DFT results

## lithium copper oxide (Li3CuO3) (P42/mnm, no. 136)
AMSET (on r2SCAN+U's bands) results
electron mobility in the photodiode: 8.2 cm²/Vs
μh (photodiode): 1.3 cm²/Vs